Computed values

## interstitial-type In defect near the boundary of non-crystalline HfO2 on non-crystalline In3GaZn2O8, 0.7 Å into the amorphous In3GaZn2O8 from interface 1, bonded to 5 O at charge +3, bonded to 1 Hf + 3 O + 1 Zn at charge +1
TASK results
remark: one site in one model; a metastable level in HSE06; the glass itself may hold the carrier; the same calculation in HSE06 missed its lab check
thermodynamic transition level ε(+3/+2) relative to the valence band maximum of amorphous In3GaZn2O8: 1.94 eV
thermodynamic transition level ε(+2/+1) relative to the valence band maximum of amorphous In3GaZn2O8: 1.18 eV